DFT results

## AlCa$_2$O$_4$ in #139
r²SCAN results
mean density of states in a window of roughly ±0.4 eV centred on E$_F$: 0.725 states/eV per atom

## NbVTaTiO$_8$ in #25
GGA-PBEsol results
mean density of states in a window of roughly ±0.4 eV centred on E$_F$: 0.385 states/eV per atom
spin polarisation of the electronic states near the Fermi level: 29.79 %
largest local magnetic moment (spin contribution): 1.636 μB